First-principles data

[HSE06 on r2SCAN geometries] added V atom in a-SiO2, EF halfway between the valence and conduction band edges (remark: not checked against measurements; a learned potential made the glass): thermodynamically stable charge state = 2 e
[scalar-relativistic r2SCAN] isolated system of one neutral sodium atom and one neutral tellurium atom, lowest electronic state found, unrestricted calculation: mean-square total spin ⟨S²⟩ at a distance of 2.2 Å = 0.76, mean-square total spin ⟨S²⟩ at a distance of 2.4 Å = 0.76
[ωB97M-V//ωB97X-D3(BJ)] Br atom loss from gas-phase MgBr(NH2)⁻ to give Mg(NH2)⁻ (remark: not checked against measurements): reaction energy for dissociation at 0 K = 3.73 eV
[r2SCAN+rVV10//rev-vdW-DF2] reaction CH3C* + O* → CH2C* + OH* on the Mo(321) surface (remark: not checked against measurements): energy change of the surface reaction, each species adsorbed on its own = 0.16 eV
[RPBE//rev-vdW-DF2] HF adsorbed on Ru(0001) (remark: the same calculation in rev-vdW-DF2 missed its lab check): energy of adsorption (negative = exothermic) = 0.04 eV
[HSE06 on r2SCAN geometries] InGaZnO4 in the amorphous phase, Zn atom (bonded to 4 O; 2.85 Å from the defect) at an O vacancy (charge 0; the missing O was bonded to 2 Ga and 1 Zn; nearest metals Ga at 1.4 Å, Ga at 1.5 Å, Zn at 2.8 Å, In at 2.9 Å and In at 3.4 Å) (remark: such values missed their lab check; a learned potential made the glass; includes a lasting rearrangement of the glass): C_Q(⁶⁷Zn) = 16.2 MHz
[rev-vdW-DF2] *CH3C(CH2)NH2 → *CH3C(CH)NH2 + *H over Rh(111) (remark: not checked against measurements): energy change of the surface reaction, each species adsorbed on its own = -0.24 eV
[LC-ωPBE-D3(BJ)/SMD//B3LYP-D4 with no outer waters] the aqueous half-reaction [Ru(OH)2(H2O)4]⁺ + H⁺ + e⁻ ⇌ [Ru(OH)(H2O)5]⁺ (remark: the same calculation in ωB97M-V/SMD missed its lab check; the method's mean absolute error on like measurements is 0.44 V): E° vs SHE = -0.03 V
[r2SCAN+rVV10] bare (111)-oriented iridium surface, surface Ir atom (bonded to H and 9 Ir, and to Si of the adsorbate; 0.1 Å above the adsorbate-free surface's top heavy atom; one of 3 alike) beside reacted SiH3(NEt2) (split into C4H10NSi (on Ir) and 3 × H (on Ir)), 0.98 nm⁻² coverage (remark: other products may be lower): d(Ir–H) = 1.79 angstrom, shortest Ir–Ir bond = 2.71 angstrom, maximum Ir–Ir bond length = 2.83 angstrom, distance from surface Ir to the bonded Si atom of the adsorbate = 2.29 angstrom
[HSE06 ΔSCF on r2SCAN+rVV10 geometries] pristine AlN(10-10), surface Al atom (bonded to 3 N, and to C of the adsorbate; 0.1 Å below the adsorbate-free surface's top heavy atom) beside reacted SiMe3Cl (split into C3H9Si (on Al and N) and Cl (on Al)), 1.08 nm⁻² coverage (remark: its lab check passed, but had no case like this; its calibration, in a metal, may not carry over; other products may be lower): Al 2p3/2 core-level binding energy (CLBE, from the surface's pre-adsorption vacuum level, aligned to one measured peak) = 78.08 eV
[ωB97M-V//PBE0-D3(BJ)] gaseous PdBr2 (remark: a ground state's spin is unsure): multiplicity of the most stable spin state = 1
[harmonic transition-state theory on RPBE//rev-vdW-DF2] CHNH(ads) → CNH(ads) + H(ads) on TiN(100) with mixed N/Ti termination: log10 kf(200 °C) in s⁻¹ = -3.3, log10 kf(300 °C) in s⁻¹ = -0.5, log10 kf(400 °C) in s⁻¹ = 1.5, log10 of the site-normalized backward rate constant in s⁻¹ at unit coverages, 300 °C = 10.3
[r2SCAN+rVV10] a free-standing (111) film of 5 cation layers cut from polar orthorhombic (Pca21) Hf0.5Zr0.5O2, polar axis c, Hf and Zr in alternate planes, with 1 × (Cl⁻ added on the positive face and H⁺ added on the negative face) per 45 Å² cell (remark: not checked against measurements): mean Bader charge of the cations in cation layer 1 from the face the polarization points toward = 2.64 e, mean Bader charge of the cations in cation layer 2 from the face the polarization points toward = 2.67 e, mean Bader charge of the cations in cation layer 3 from the face the polarization points toward = 2.67 e, mean Bader charge of the cations in cation layer 4 from the face the polarization points toward = 2.68 e, mean Bader charge of the cations in cation layer 5 from the face the polarization points toward = 2.65 e
[r²SCAN] sinoite (disilicon dinitride oxide), Mn_i center: Bader charge on Mn for defect charge state q = +2 = 1.48 e, Bader charge on Mn for defect charge state q = +1 = 0.92 e, Bader charge on Mn for defect charge state q = -1 = 0.67 e, Bader charge on Mn for defect charge state q = -2 = -0.12 e
[r2SCAN with semicore states] amorphous In-Ga-Zn oxide (In:Ga:Zn = 2:1:3), O atom (bonded to 3 Zn at 1.93 Å), defect-free, quenched sample 2 (remark: such values missed their lab check; a learned potential made the glass): ¹⁷O quadrupolar coupling constant C_Q = -1.89 MHz
[r2SCAN+rVV10] SiH3 adsorbed on the α-cristobalite SiO2 (101) surface with 2.4 OSiMe3 nm⁻² and 2.4 OH nm⁻², molecular adsorbate, areal density 0.61 nm⁻² (remark: distant slab atoms move, so it may depend on the cell's size; one of several forms of this termination; at best metastable, as a reacted form is lower in r2SCAN+rVV10): distortion energy of the surface on adsorption = 0.08 eV, ΔE_def of the adsorbate = 0.00 eV, interaction term of the adsorption energy, with adsorbate and surface in their deformed geometries = -0.26 eV, E_ads,nl (nonlocal dispersion part of the adsorption energy) = -0.23 eV, zero-point vibrational energy difference upon adsorption = 0.06 eV, harmonic wavenumber of the highest-frequency adsorbate mode = 2258 cm-1